Relaxed structures from a DFT study of these cases, among others:
- the reaction HCl(g) → HCl(surface, split or whole) on initially bare α-quartz SiO2(0001), closed by siloxane bridges, after adsorbing 0.7 HCl per nm²
- the reaction HCl(g) → HCl(surface, split or whole) on initially bare α-quartz SiO2(0001), closed by siloxane bridges, after adsorbing 1.4 HCl per nm²
- the removal of one surface atom as H2O(g) on initially bare α-quartz SiO2(0001), closed by siloxane bridges, after adsorbing 1.4 HCl per nm²
- the reaction HCl(g) → HCl(surface, split or whole) on initially bare α-quartz SiO2(0001), closed by siloxane bridges, after adsorbing 2.8 HCl per nm²
- the removal of one surface atom as H2O(g) on initially bare α-quartz SiO2(0001), closed by siloxane bridges, after adsorbing 2.8 HCl per nm²
- the reaction HCl(g) → HCl(surface, split or whole) on initially bare α-quartz SiO2(0001), closed by siloxane bridges, after adsorbing 3.5 HCl per nm²
- the removal of one surface atom as H2O(g) on initially bare α-quartz SiO2(0001), closed by siloxane bridges, after adsorbing 3.5 HCl per nm²
- the reaction HCl(g) → HCl(surface, split or whole) on initially bare α-quartz SiO2(0001), closed by siloxane bridges, after adsorbing 4.9 HCl per nm²

They can include metastable forms and reference structures, such as a clean host or a free molecule. Learned potentials proposed many of the starting structures, and made any amorphous part.

The surface at one coverage (Cl7H21O77Si35), relaxed in r2SCAN+rVV10 with the first 56 atoms held:
140
Lattice="12.8783 0 0 -6.4392 11.153 0 0 0 27" pbc="T T F"
O 4.898 0.035 2
H 0.004 0.703 2.009
O 0.299 1.628 2
H 8.283 2.296 2.009
O 8.578 3.221 2
H 3.683 3.89 2.009
O 3.978 4.815 2
H -0.916 5.483 2.009
O -0.621 6.408 2
H 7.363 7.076 2.009
O 7.658 8.001 2
H 2.764 8.669 2.009
O 3.058 9.595 2
H -1.836 10.263 2.009
H 6.634 0.006 2.192
H 2.035 1.599 2.192
H 10.314 3.192 2.192
H 5.714 4.786 2.192
H 1.115 6.379 2.192
H -3.484 7.972 2.192
H 4.794 9.565 2.192
O 7.541 0.274 2.441
O 2.942 1.867 2.441
O -1.658 3.46 2.441
O 6.621 5.053 2.441
O 2.022 6.647 2.441
O -2.578 8.24 2.441
O 5.701 9.833 2.441
Si 4.106 0.968 3.098
Si -0.493 2.562 3.098
Si 7.786 4.155 3.098
Si 3.187 5.748 3.098
Si -1.413 7.341 3.098
Si 6.866 8.935 3.098
Si 2.267 10.528 3.098
O 9.677 0.513 3.697
O 5.077 2.107 3.697
O 0.478 3.7 3.697
O 8.757 5.293 3.697
O 4.157 6.887 3.697
O -0.442 8.48 3.697
O -5.042 10.073 3.697
O -0.869 1.538 4.291
O 7.41 3.131 4.291
O 2.81 4.724 4.291
O -1.789 6.317 4.291
O 6.49 7.911 4.291
O 1.891 9.504 4.291
O -2.709 11.097 4.291
Si 10.744 0.739 4.89
Si 6.144 2.333 4.89
Si 1.545 3.926 4.89
Si -3.054 5.519 4.89
Si 5.225 7.113 4.89
Si 0.625 8.706 4.89
Si -3.974 10.299 4.89
O 6.635 0.917 5.483
O 2.036 2.511 5.483
O 10.315 4.104 5.484
O 5.715 5.697 5.484
O 1.116 7.29 5.483
O -3.483 8.884 5.483
O 4.796 10.477 5.483
O 10.054 1.573 6.091
O 5.454 3.167 6.091
O 0.855 4.76 6.091
O 9.134 6.353 6.091
O 4.534 7.947 6.091
O -0.065 9.54 6.091
O -4.664 11.133 6.091
Si 1.738 1.477 6.69
Si 10.017 3.071 6.69
Si 5.417 4.664 6.69
Si 0.818 6.257 6.69
Si -3.781 7.85 6.69
Si 4.498 9.444 6.69
Si -0.102 11.037 6.69
O 4.888 0.142 7.344
O 0.288 1.735 7.343
O 8.567 3.328 7.343
O 3.968 4.921 7.344
O -0.631 6.515 7.344
O 7.648 8.108 7.343
O 3.048 9.701 7.343
O 7.457 0.09 7.834
O 2.857 1.683 7.835
O -1.742 3.276 7.835
O 6.537 4.87 7.834
O 1.938 6.463 7.834
O -2.662 8.056 7.834
O 5.617 9.649 7.834
Si 4.141 0.987 8.504
Si -0.458 2.58 8.504
Si 7.821 4.173 8.503
Si 3.221 5.767 8.504
Si -1.378 7.36 8.504
Si 6.901 8.953 8.503
Si 2.302 10.547 8.503
O 9.727 0.527 9.105
O 5.127 2.121 9.106
O 0.528 3.714 9.105
O 8.807 5.306 9.105
O 4.207 6.901 9.105
O -0.392 8.494 9.106
O -4.991 10.087 9.105
O -0.846 1.576 9.714
O 7.434 3.169 9.713
O 2.833 4.764 9.714
O -1.766 6.357 9.714
O 6.514 7.949 9.713
O 1.914 9.543 9.714
O -2.686 11.137 9.714
Si 10.875 0.599 10.239
Si 6.276 2.192 10.239
Si 1.676 3.786 10.239
Si -2.923 5.379 10.239
Si 5.357 6.971 10.238
Si 0.757 8.566 10.239
Si -3.843 10.159 10.239
O 6.959 0.782 10.584
O 2.361 2.378 10.587
O -2.238 3.97 10.587
O 6.04 5.561 10.583
O 1.442 7.157 10.585
O -3.158 8.751 10.587
O 5.119 10.342 10.586
H 6.579 0.192 11.247
H 1.978 1.784 11.245
H 10.257 3.377 11.245
H 5.662 4.973 11.249
H 1.061 6.564 11.246
H -3.542 8.157 11.244
H 4.738 9.751 11.246
Cl 10.037 1.302 11.987
Cl 5.441 2.894 11.989
Cl 0.838 4.489 11.987
Cl 9.116 6.082 11.987
Cl 4.522 7.672 11.989
Cl -0.08 9.267 11.988
Cl -4.683 10.862 11.987

The surface at one coverage (Cl10H24O77Si35), relaxed in r2SCAN+rVV10 with the first 56 atoms held:
146
Lattice="12.8783 0 0 -6.4392 11.153 0 0 0 27" pbc="T T F"
O 4.898 0.035 2
H 0.004 0.703 2.009
O 0.299 1.628 2
H 8.283 2.296 2.009
O 8.578 3.221 2
H 3.683 3.89 2.009
O 3.978 4.815 2
H -0.916 5.483 2.009
O -0.621 6.408 2
H 7.363 7.076 2.009
O 7.658 8.001 2
H 2.764 8.669 2.009
O 3.058 9.595 2
H -1.836 10.263 2.009
H 6.634 0.006 2.192
H 2.035 1.599 2.192
H 10.314 3.192 2.192
H 5.714 4.786 2.192
H 1.115 6.379 2.192
H -3.484 7.972 2.192
H 4.794 9.565 2.192
O 7.541 0.274 2.441
O 2.942 1.867 2.441
O -1.658 3.46 2.441
O 6.621 5.053 2.441
O 2.022 6.647 2.441
O -2.578 8.24 2.441
O 5.701 9.833 2.441
Si 4.106 0.968 3.098
Si -0.493 2.562 3.098
Si 7.786 4.155 3.098
Si 3.187 5.748 3.098
Si -1.413 7.341 3.098
Si 6.866 8.935 3.098
Si 2.267 10.528 3.098
O 9.677 0.513 3.697
O 5.077 2.107 3.697
O 0.478 3.7 3.697
O 8.757 5.293 3.697
O 4.157 6.887 3.697
O -0.442 8.48 3.697
O -5.042 10.073 3.697
O -0.869 1.538 4.291
O 7.41 3.131 4.291
O 2.81 4.724 4.291
O -1.789 6.317 4.291
O 6.49 7.911 4.291
O 1.891 9.504 4.291
O -2.709 11.097 4.291
Si 10.744 0.739 4.89
Si 6.144 2.333 4.89
Si 1.545 3.926 4.89
Si -3.054 5.519 4.89
Si 5.225 7.113 4.89
Si 0.625 8.706 4.89
Si -3.974 10.299 4.89
O 6.64 0.919 5.488
O 2.035 2.51 5.482
O 10.312 4.105 5.487
O 5.718 5.699 5.485
O 1.117 7.289 5.479
O -3.485 8.882 5.478
O 4.788 10.476 5.486
O 10.056 1.575 6.093
O 5.455 3.167 6.09
O 0.854 4.758 6.091
O 9.129 6.354 6.089
O 4.532 7.946 6.091
O -0.058 9.54 6.093
O -4.662 11.133 6.093
Si 1.746 1.478 6.692
Si 10.018 3.071 6.694
Si 5.42 4.663 6.689
Si 0.818 6.256 6.686
Si -3.784 7.852 6.686
Si 4.486 9.442 6.691
Si -0.103 11.036 6.691
O 4.879 0.131 7.328
O 3.968 4.916 7.338
O -0.634 6.513 7.334
O 7.645 8.12 7.34
O 3.034 9.694 7.345
O 0.298 1.735 7.353
O 8.572 3.325 7.357
O 2.87 1.69 7.829
O -1.736 3.277 7.834
O 6.538 4.867 7.836
O 1.941 6.461 7.826
O -2.662 8.059 7.825
O 5.602 9.655 7.84
O 7.442 0.09 7.853
Si 4.147 0.976 8.497
Si -0.451 2.587 8.505
Si 7.821 4.175 8.512
Si 3.223 5.764 8.497
Si -1.375 7.366 8.493
Si 6.898 8.967 8.498
Si 2.287 10.533 8.51
O 9.725 0.512 9.104
O 5.156 2.093 9.091
O 0.53 3.719 9.114
O 8.807 5.312 9.11
O 4.218 6.895 9.09
O -0.383 8.499 9.08
O -5.005 10.109 9.099
O -0.848 1.584 9.718
O 7.428 3.176 9.725
O 2.843 4.761 9.709
O -1.762 6.365 9.705
O 6.507 7.972 9.713
O 1.906 9.548 9.734
O -2.69 11.128 9.7
Si 10.879 0.598 10.223
Si 1.688 3.784 10.241
Si -2.918 5.392 10.237
Si 5.36 6.979 10.229
Si 0.742 8.559 10.242
Si -3.849 10.159 10.23
Si 6.269 2.197 10.254
O 1.436 7.139 10.543
O -3.197 8.729 10.55
O 2.366 2.367 10.567
O -2.238 3.975 10.577
O 6.07 5.589 10.59
O 5.141 10.372 10.637
O 6.887 0.769 10.652
H 5.678 4.974 11.223
H 4.696 9.708 11.182
H 2.022 1.79 11.26
H 10.29 3.436 11.295
H 1.108 6.586 11.262
H -3.52 8.18 11.274
H 6.866 0.489 11.576
Cl 9.991 1.313 11.969
Cl 5.394 2.958 11.961
Cl 0.87 4.476 12.002
Cl 9.141 6.077 12
Cl 4.487 7.684 11.96
Cl -0.127 9.18 11.985
Cl -4.656 10.856 11.993
H 11.353 0.283 13.536
Cl 7.12 0.788 14.117
H 1.282 10.816 14.352
Cl 5.477 10.75 14.479
Cl 2.463 8.894 14.742
H 3.601 9.52 14.737

The surface at one coverage (Cl10H24O77Si35), relaxed in r2SCAN+rVV10 with the first 56 atoms held:
146
Lattice="12.8783 0 0 -6.4392 11.153 0 0 0 27" pbc="T T F"
O 4.898 0.035 2
H 0.004 0.703 2.009
O 0.299 1.628 2
H 8.283 2.296 2.009
O 8.578 3.221 2
H 3.683 3.89 2.009
O 3.978 4.815 2
H -0.916 5.483 2.009
O -0.621 6.408 2
H 7.363 7.076 2.009
O 7.658 8.001 2
H 2.764 8.669 2.009
O 3.058 9.595 2
H -1.836 10.263 2.009
H 6.634 0.006 2.192
H 2.035 1.599 2.192
H 10.314 3.192 2.192
H 5.714 4.786 2.192
H 1.115 6.379 2.192
H -3.484 7.972 2.192
H 4.794 9.565 2.192
O 7.541 0.274 2.441
O 2.942 1.867 2.441
O -1.658 3.46 2.441
O 6.621 5.053 2.441
O 2.022 6.647 2.441
O -2.578 8.24 2.441
O 5.701 9.833 2.441
Si 4.106 0.968 3.098
Si -0.493 2.562 3.098
Si 7.786 4.155 3.098
Si 3.187 5.748 3.098
Si -1.413 7.341 3.098
Si 6.866 8.935 3.098
Si 2.267 10.528 3.098
O 9.677 0.513 3.697
O 5.077 2.107 3.697
O 0.478 3.7 3.697
O 8.757 5.293 3.697
O 4.157 6.887 3.697
O -0.442 8.48 3.697
O -5.042 10.073 3.697
O -0.869 1.538 4.291
O 7.41 3.131 4.291
O 2.81 4.724 4.291
O -1.789 6.317 4.291
O 6.49 7.911 4.291
O 1.891 9.504 4.291
O -2.709 11.097 4.291
Si 10.744 0.739 4.89
Si 6.144 2.333 4.89
Si 1.545 3.926 4.89
Si -3.054 5.519 4.89
Si 5.225 7.113 4.89
Si 0.625 8.706 4.89
Si -3.974 10.299 4.89
O 6.648 0.919 5.484
O 2.022 2.506 5.485
O 10.317 4.108 5.494
O 5.72 5.698 5.484
O 1.12 7.288 5.475
O -3.491 8.878 5.472
O 4.789 10.478 5.493
O 10.053 1.576 6.09
O 5.458 3.164 6.092
O 0.853 4.757 6.09
O 9.123 6.355 6.088
O 4.537 7.947 6.094
O -0.059 9.539 6.093
O -4.662 11.131 6.097
Si 1.739 1.476 6.698
Si 10.021 3.07 6.697
Si 5.423 4.661 6.688
Si 0.818 6.257 6.682
Si -3.788 7.854 6.684
Si 4.484 9.442 6.696
Si -0.102 11.037 6.686
O 4.878 0.141 7.311
O 3.966 4.908 7.327
O -0.634 6.516 7.326
O 3.026 9.687 7.343
O 0.297 1.719 7.376
O 8.575 3.327 7.359
O 7.646 8.13 7.351
O 2.872 1.696 7.826
O -1.734 3.263 7.841
O 6.541 4.868 7.835
O 1.944 6.461 7.82
O -2.657 8.071 7.812
O 7.439 0.086 7.854
O 5.589 9.658 7.857
Si 4.152 0.983 8.485
Si -0.454 2.576 8.526
Si 7.825 4.178 8.515
Si 3.225 5.759 8.486
Si -1.37 7.379 8.48
Si 6.895 8.978 8.505
Si 2.283 10.528 8.509
O 9.729 0.498 9.102
O 5.161 2.099 9.081
O 0.531 3.711 9.125
O 8.814 5.314 9.111
O 4.234 6.884 9.067
O -0.372 8.513 9.056
O -5.018 10.127 9.113
O -0.86 1.581 9.747
O 7.431 3.175 9.725
O 2.847 4.758 9.7
O -1.76 6.389 9.698
O 6.493 7.997 9.729
O 1.912 9.545 9.74
O -2.678 11.121 9.679
Si 1.695 3.782 10.244
Si -2.906 5.408 10.235
Si 5.362 6.971 10.219
Si 0.737 8.557 10.235
Si -3.836 10.16 10.218
Si 10.825 0.651 10.27
Si 6.267 2.201 10.25
O 1.422 7.131 10.526
O -3.205 8.718 10.518
O 2.369 2.359 10.558
O -2.195 4.011 10.575
O 6.095 5.595 10.58
O 6.86 0.764 10.653
O 5.058 10.425 10.791
H 4.484 9.682 11.03
H 5.711 4.969 11.209
H 2.066 1.81 11.291
H 10.312 3.431 11.252
H 1.111 6.586 11.257
H -3.511 8.175 11.254
H 6.887 0.516 11.586
Cl 9.895 1.432 11.937
Cl 5.387 2.977 11.95
Cl 4.44 7.65 11.932
Cl 0.903 4.476 12.014
Cl 9.146 6.092 11.995
Cl -0.15 9.166 11.969
Cl -4.585 10.859 12.007
H 5.556 10.496 12.829
Cl 7.062 0.769 14.081
Cl 5.566 10.498 14.125
H 1.279 10.821 14.293
H 3.603 9.499 14.465
Cl 2.454 8.92 14.659
